DFT results

Task: estimate the ωB97M-V//ωB97X-D3(BJ) result for the gas-phase H-loss channel [TaH2F2]⁺ → [TaHF2]⁺ + H (remark: not checked against measurements).
Answer: dissociation energy at 0 K 3.12 eV

Q: What does ωB97M-V//ωB97X-D3(BJ) give for the gas-phase dissociation MoOS2⁺ (rearranged) → MoOS⁺ + S (remark: not checked against measurements; unsure, as CCSD(T) disagrees; spin-contaminated)?
A: The dissociation energy at 0 K is 4.19 eV.

Task: estimate the ωB97M-V//ωB97X-D3(BJ) result for the gas-phase dissociation BCl2(O2CH)⁺ → BCl2 + O2CH⁺ (rearranged) (remark: not checked against measurements).
Answer: dissociation energy at 0 K 2.60 eV

Q: What does ωB97M-V//ωB97X-D3(BJ) give for the gas-phase dissociation SiBr(OMe)3⁺ → SiBr(OMe)2⁺ + OCH3 (remark: not checked against measurements)?
A: The dissociation energy at 0 K is 1.90 eV.

Task: estimate the ωB97M-V//ωB97X-D3(BJ) result for the gas-phase dissociation AlCl2(OMe)⁻ → AlCl(OMe) + Cl⁻ (remark: not checked against measurements).
Answer: dissociation energy at 0 K 2.33 eV

Task: estimate the ωB97M-V//ωB97X-D3(BJ) result for MoO2Cl(NH2)⁻(g) → MoOCl(NH2)(g) + O⁻(g) (remark: not checked against measurements; unsure, as CCSD(T) disagrees; a structure keeps a stray imaginary mode; a ground state's spin is unsure).
Answer: dissociation energy at 0 K 6.69 eV

Q: What does ωB97M-V//ωB97X-D3(BJ) give for the unimolecular decomposition WCl(NH2)⁻ → Cl + W(NH2)⁻ in vacuum (remark: not checked against measurements)?
A: The dissociation energy at 0 K is 5.37 eV.

Q: What does ωB97M-V//ωB97X-D3(BJ) give for Cl loss from gas-phase SnOCl2⁺ to give rearranged SnOCl⁺ (remark: not checked against measurements)?
A: The dissociation energy at 0 K is 1.59 eV.